First-principles data

formula; symmetry; method; result
UOAt; P4/nmm; HSE06; calculated band gap 1.4 eV
C13H16N4O4S; #2; r²SCAN+rVV10; "field gradient Vzz (S) 21.3 ×10²¹ V/m²; field gradient's asymmetry (S) 0.46; quadrupole coupling size (S) 35.8 MHz; highest NQR line (S) 18.5 MHz"
PdAu8Sn2; Immm; r2SCAN; "unscreened plasma energy of free electrons 5.67 eV; least unscreened plasma energy over polarisations 5.01 eV; plasmonic quality −ε1/ε2 at 633 nm 0.82; sunlight absorbed by an opaque piece 26 %; daylight through a 10 nm film 28 %; width of hyperbolic range 0.00 eV"
Sr3Ca3Au4; Amm2; r2SCAN; "nearest neighbours (Au–Au) 2.98 Å; nearest neighbours (Ca–Au) 3.11 Å; nearest neighbours (Sr–Au) 3.26 Å"
Sc6Sb2Te3Se; C2/m; r2SCAN; "field gradient Vzz (Sb) 1.47 ×10²¹ V/m²; field gradient's asymmetry (Sb) 0.23; quadrupole coupling size (Sb) 19.4 MHz; highest NQR line (Sb) 5.75 MHz; field gradient Vzz (Se) 2.52 ×10²¹ V/m²; field gradient's asymmetry (Se) 0.81"
BaPdZn; #194; r2SCAN; volume 27 Å³ per atom
Fe7Ni5P4; P1; r2SCAN; "nearest neighbours (Ni–P) 2.18 Å; nearest neighbours (Fe–P) 2.29 Å"
Rb3EuSb2O6; P-3m1; r2SCAN; "hole mass (in the ab plane) 3.7 m_e; hole mass (along c) 6.5 m_e"
chondrodite F2Mg5O8Si2; -; r2SCAN; "hole mass (at 2° from c) 2.0 m_e; hole mass (along b) 9.9 m_e; hole mass (at 2° from the normal to the bc plane) 17 m_e"
IrSn2Zr6; #189; r2SCAN; "unscreened plasma energy of free electrons 3.73 eV; least unscreened plasma energy over polarisations 2.40 eV; lowest plasmon 16.46 eV; plasmonic quality −ε1/ε2 at 633 nm 0.02; sunlight absorbed by an opaque piece 45 %; daylight through a 10 nm film 27 %"
CoPt(NH3)4(C2O4)2·4H2O; #23; r²SCAN+U+rVV10; "electrons per atom (filled shells, Pt 5d) 8.6; band centre from the valence band top (filled shells, Pt 5d) -0.88 eV; electrons per atom (filled shells, C 2p) 1.9; band centre from the valence band top (filled shells, C 2p) -6.73 eV; electrons per atom (filled shells, O 2p) 4.8; band centre from the valence band top (filled shells, O 2p) -4.03 eV"
B2CeNi5; #71; r2SCAN; "permittivity at 633 nm (ε1) -7.9; permittivity at 633 nm (ε2) 31"
C2H4Cl2HgN4; P21/c; r²SCAN+rVV10; "electrons per atom (filled shells, H 1s) 0.6; band centre from the valence band top (filled shells, H 1s) -5.28 eV; electrons per atom (filled shells, Cl 3p) 5.6; band centre from the valence band top (filled shells, Cl 3p) -1.52 eV"
Ba2CrH6; #225; r2SCAN; net moment 0.3 μB per atom
BrORb3; #221; r²SCAN+rVV10; "nearest neighbours (Rb–O) 2.71 Å; nearest neighbours (Rb–Br) 3.84 Å"
Au2SbSn; #47; r2SCAN; states at the Fermi level 0.44 per eV per atom
AgTi4Se8; R-3m; r2SCAN; energy of formation -1.2 eV per atom
C4H10Cl2S2Zn; #14; r²SCAN+rVV10; "nearest neighbours (C–H) 1.09 Å; nearest neighbours (C–S) 1.80 Å; nearest neighbours (Zn–Cl) 2.21 Å"
Se3V2; #2; r2SCAN; energy of formation -1.0 eV per atom
BaNiSn6; #166; r2SCAN; states at Fermi level with spin-orbit coupling 0.28 per eV per atom
IrPd5; P-6m2; r2SCAN; "interband ε2 (0.5 eV) 129; interband ε2 (0.75 eV) 81; interband ε2 (1 eV) 47; interband ε2 (1.25 eV) 35; interband ε2 (1.5 eV) 27; interband ε2 (2 eV) 21"
ferroelectric colemanite (CaB3O4(OH)3·H2O); -; r2SCAN; "electrons per atom (filled shells, H 1s) 0.4; band centre from the valence band top (filled shells, H 1s) -6.33 eV; electrons per atom (filled shells, B 2p) 1.1; band centre from the valence band top (filled shells, B 2p) -5.12 eV; electrons per atom (filled shells, O 2p) 5.0; band centre from the valence band top (filled shells, O 2p) -3.06 eV"
LiVSi2O6; C2/c; r²SCAN+U; "gap slope with pressure 4.7 meV/GPa; calculated gap slope with log volume -0.62 eV; calculated least direct gap slope with log volume -0.53 eV; log moment slope with log volume 0.18; hydrostatic bulk modulus 131 GPa"
Sc4Pd7Ga6; Im-3m; r2SCAN; "unscreened plasma energy of free electrons 3.18 eV; lowest plasmon 13.68 eV; plasmonic quality −ε1/ε2 at 633 nm 0.39; sunlight absorbed by an opaque piece 40 %; daylight through a 10 nm film 36 %; mean interband ε2 from 800 to 2500 nm 48"
HfK2S3; #63; r²SCAN+rVV10; "electron mass (along c) 0.28 m_e; electron mass (along a) 1.6 m_e; electron mass (along b) 4.7 m_e"
Mn2MoO9Sr3; #164; r²SCAN+U; "log moment slope with log volume 0.29; hydrostatic bulk modulus 157 GPa"
V2W6Mo; P-3m1; r2SCAN; states at the Fermi level 0.40 per eV per atom
La4NPSe2; #10; r²SCAN+rVV10; volume 25 Å³ per atom
Sc2CoAu; P4/mmm; r2SCAN; largest spin moment within a sphere 1.47 μB
EuZn2Ge2; I4/mmm; r2SCAN; "interband ε2 (0.5 eV) 31; interband ε2 (0.75 eV) 24; interband ε2 (1 eV) 24; interband ε2 (1.25 eV) 16; interband ε2 (1.5 eV) 17; interband ε2 (2 eV) 23"
BaS2Y; #160; r²SCAN+rVV10; "mean Bader charge (Ba) 1.19 e; mean Bader charge (Y) 1.88 e; mean Bader charge (S) -1.53 e"
YScPd4Al2; P-6m2; r2SCAN; energy of formation -0.9 eV per atom